| Crystal | Case | Functional | Remark | Isotropic ⁸⁹Y hyperfine coupling a [MHz] | Axial ⁸⁹Y hyperfine coupling b (A∥ = a + 2b) [MHz] |
|---|---|---|---|---|---|
| cubic yttrium oxide | hydrogen–hafnium complex (H<sub>i</sub>–Hf<sub>Y</sub>), charge -1, spin 1/2, on the Y site with 6 O at a mean 2.28 Å, about C1 symmetry, nucleus: Y with 6 O at 2.25 to 2.38 Å, 3.8 Å from the atom with the most spin | r2SCAN on HSE06 geometries | hardly checked against measurements for such a metal; the orbital term is left out, and may be large; the isotropic part lacks core polarization | -29.3 | -3.57 |